Simulation summary

We ran transition-state theory on r2SCAN+rVV10 on an isolated Sb adatom at the A step of stepped Al(111) (square microfacet) (remark: this method missed its lab check on barriers) and found that its per-path rate constant for adatom hopping on the terrace at 25 °C is 5.3e+08 s⁻¹, its per-path rate constant for adatom hopping on the terrace at 100 °C is 2.8e+09 s⁻¹, its per-path rate constant for adatom hopping on the terrace at 250 °C is 1.9e+10 s⁻¹ and its per-path rate constant for adatom hopping on the terrace at 400 °C is 5.4e+10 s⁻¹.

We ran rev-vdW-DF2 on the surface reaction (CH3)2NNH2* → CH3N(CH2)NH2* + H* on the (111) face of iridium at an initial methylcyclopentadienyl (MeCp) coverage of 1.9 nm⁻² (supercell area of 1.61 nm²) (remark: this method missed its lab check on clean surfaces' barriers) and found that its forward activation barrier from the adsorbed reactant is 0.81 eV.